First-principles data

polar orthorhombic (Pca21) ZrO2 with La on 6.25% of the cation sites and compensating vacancies on 1.56% of the O sites, (111) film at +2% biaxial strain, one quasi-random Zr30La2O63 cell; r²SCAN+rVV10; mean Zr charge state from Bader partitioning, positive for electron loss: 2.69 e